First-principles data

Q: What does r²SCAN, for the best-conducting or the mean polarisation give for tau-manganese aluminum [P4/mmm, tetragonal] (remark: above a zero of ε1 at 2.15 eV that is too damped to count)?
A: The energy of the lowest-lying plasmon mode for the most conducting or the mean polarization is 17.49 eV.

Task: estimate the r²SCAN+rVV10, for the best-conducting or the mean polarisation result for Nb4NiGe [P4/mcc] (remark: above a zero of ε1 at 0.59 eV that is too damped to count).
Answer: energy of the lowest-lying plasmon mode for the most conducting or the mean polarization 19.29 eV